First-principles data

[r2SCAN+U] KCa6O6(O2) in P4/nmm (remark: the magnetic order is undecided): largest atomic moment = 0.32 μB, magnetisation = 0.06 T, size of the spin polarisation at Fermi level = 93 %, lead of parallel spins over the best other order = 0.0 meV per magnetic atom
[r²SCAN] monoclinic Cd1 Mg5 S6 in C2/m, monoclinic, (10-1) surface plane: ionization energy = 5.50 eV
[r²SCAN] tetragonal Al1 Cu1 Mg8 Te16 Zn6 in I-42m, tetragonal: shear modulus = 18 GPa, Young's modulus = 47 GPa
[r2SCAN+rVV10] orthorhombic Mn1 N2 Ta1 in Cmcm, orthorhombic, (011) surface plane: surface energy = 2.38 J/m²
[r²SCAN] Ho2V2O7 pyrochlore, (111) surface plane: surface energy = 0.97 J/m²
[r²SCAN] GaAsO4 in Cmcm, (112) surface: surface energy = 0.53 J/m²
[r2SCAN+rVV10] rhombohedral Ba3 H2 O6 Si2 in R-3m, rhombohedral: bulk modulus = 77 GPa
[r2SCAN+rVV10] PaO(CO3)(OH) in P21: formation energy = -2.33 eV per atom
[r²SCAN] Gd2Si2O7 in P41212: mean surface energy of the equilibrium shape = 1.17 J/m², share of the equilibrium shape on its main form of face = 76 %, flatness of the equilibrium shape = 1.17, elongation of the equilibrium shape = 1, sphericity of the equilibrium shape = 0.90, formation energy of a 5 nm particle = -3.310 eV per atom
[r2SCAN+rVV10] monoclinic vanadium dioxide (VO2) in P2_1/c, monoclinic: largest atomic moment = 0.80 μB, magnetisation = 0.36 T, lead of parallel spins over the best other order = 16 meV per magnetic atom
[HSE06] tetragonal Ca7 Cu8 O16 Zn1 in P-4m2, tetragonal: formation energy = -1.72 eV per atom
[r²SCAN] tetragonal Al2 Be1 N4 Si1 in I-4, tetragonal, neutral nitrogen monovacancy (V(N)): change of the net moment by a vacancy = 1 μB
[PBEsol] tetragonal Au2 Ba1 Ga4 Pt1 in P4/mmm, tetragonal, (102) surface plane: surface energy = 0.84 J/m²
[r²SCAN] triclinic niobium-germanium (Nb3Ge) in P1, triclinic, (010) surface plane: surface energy = 2.14 J/m²
[r²SCAN] orthorhombic Cu1 Si2 Ti2 Zn1 in Pmn2_1, orthorhombic: volume = 14.0 Å³ per atom
[r²SCAN] TbCo2P in Pnma, (010) surface, no spin: surface energy = 1.39 J/m²
[r²SCAN] NaHf5Zr4Al6C12Bi2 in P-3m1: theoretical band gap = 0.00 eV
[r2SCAN+rVV10] cubic ordered ZnTe0.75Se0.25 in P-43m, cubic: shear modulus = 26 GPa, Young's modulus = 68 GPa
[PBE0] orthorhombic Ba1 La2 O7 U1 in Cmcm, orthorhombic: formation energy = -3.48 eV per atom
[r²SCAN] tetragonal Ga2 Ir1 Ni1 Th1 in P4/nmm, tetragonal: density = 11.80 g/cm³, cohesive energy = 5.42 eV/atom, states at Fermi level = 0.671 per eV per atom
[HSE06] pyrochlore-type scandium disilicate: theoretical band gap = 5.71 eV
[r²SCAN] triclinic Gd1 O16 Sn11 Sr4 in P1, triclinic: density = 5.77 g/cm³, energy above competing phases = 162 meV/atom, cohesive energy = 4.81 eV/atom
[r²SCAN] rhombohedral Ca1 Mg3 S4 in R-3m, rhombohedral: shear modulus = 51 GPa, Young's modulus = 124 GPa
[r²SCAN] monoclinic As3 Cs1 Ir2 Ru1 in C2/m, monoclinic, (010) surface plane: work function = 1.53 eV